Calculated properties

Zr2NbCN2 (Imm2) was studied in r2SCAN+rVV10, where its electronic density of states near the Fermi level (within about 0.2 eV) equals 0.314 states/eV per atom.

Neutral copper at an interstitial site (Cu_i) in tin(II) fluoride (SnF2) (P2_12_12_1, #19) (24 atoms per supercell) was studied in DFT-LDA, where its maximum displacement of a host atom from its unrelaxed position equals 2.267 Å.

A neutral Si vacancy in Zn2SiO4 (I-42d) (28-atom cell) was studied in DFT (PBE), where its total spin moment per cell equals 4 μB and its maximum atom-resolved spin moment equals 0.840 μB.

Within DFT (PBE), Mg2CdZn3O6 (Cm, #8) is found to have a volume of 13.0 Å³/atom.